DFT results

crystal; case; theory; remark; Eb/n relative to isolated gas-phase atoms (positive = bound) [eV]
a 3-atom Sn cluster on β-Si3N4(10-10) with 4.5 NH2 and 4.5 NH per nm²; lowest form found, unreacted with the surface; r2SCAN+rVV10; this method missed its lab check; 2.26
Ni_5 cluster on monolayer MoTe2; most stable structure located, not reacted with the substrate; rev-vdW-DF2; "the same calculation in r2SCAN+rVV10 missed its lab check; an atom lies within the surface; rests on an intact structure that is metastable against reacting with the surface; the program warned about an electronic state"; 3.37
Nb_5 cluster on monolayer MoSe2; most stable structure located, not reacted with the substrate; rev-vdW-DF2; "the same calculation in r2SCAN+rVV10 missed its lab check; the program warned about an electronic state"; 4.91
a 3-atom Sb cluster on bare Si(100), with buckled dimers (p(2×2)); lowest form found, unreacted with the surface; rev-vdW-DF2; the same calculation in r2SCAN+rVV10 missed its lab check; 3.35
Sn_6 cluster on monolayer WS2; most stable structure located, not reacted with the substrate; GGA-PBEsol; "the same calculation in r2SCAN+rVV10 missed its lab check; the program warned about an electronic state"; 2.95
Sn_3 supported on non-terminated Ge(100) with a p(2×2) buckled-dimer structure; most stable structure located, not reacted with the substrate; GGA-PBEsol; "the same calculation in r2SCAN+rVV10 missed its lab check; the program warned about an electronic state; the flat form isn't level"; 3.68
a 2-atom Nb cluster on monolayer 1T-SnS2; lowest form found, including any reaction with the surface; rev-vdW-DF2; "the same calculation in r2SCAN+rVV10 missed its lab check; it reacts with the surface, and a lower structure may well be missing; the program warned about an electronic state"; 7.43
cluster of 2 Nb atoms on α-cristobalite SiO2(101) terminated by 2.4 OSi(CH3)3 and 2.4 OH groups per square nanometer; most stable structure located, not reacted with the substrate; HSE06+D3(BJ)//r2SCAN+rVV10; "the same calculation in r2SCAN+rVV10 missed its lab check; may include a change of the surface itself; an atom lies within the surface; rests on an intact structure that is metastable against reacting with the surface; the flat form isn't level"; 2.46
Pd5 cluster on defective freestanding 1L-MoS2, with 1 of every 16 top-face S atoms missing; most stable structure located, not reacted with the substrate; r2SCAN+rVV10; this method missed its lab check; 3.31
Nb_6 cluster on the clean RuAl(110) surface; most stable structure located, not reacted with the substrate; GGA-PBEsol; "the same calculation in r2SCAN+rVV10 missed its lab check; the program warned about an electronic state"; 7.25
a 6-atom Pt cluster on bare RuO2(110); lowest form found, unreacted with the surface; GGA-PBEsol; "the same calculation in r2SCAN+rVV10 missed its lab check; the program warned about an electronic state; the slab's magnetism may be an artefact"; 5.17
supported Nb6 cluster on the bare (10-10) facet of ZnO in the wurtzite (B4) structure; most stable structure located, not reacted with the substrate; rev-vdW-DF2; "the same calculation in r2SCAN+rVV10 missed its lab check; a larger cell may hold a lower, longer shape; rests on an intact structure that is metastable against reacting with the surface; the program warned about an electronic state"; 5.72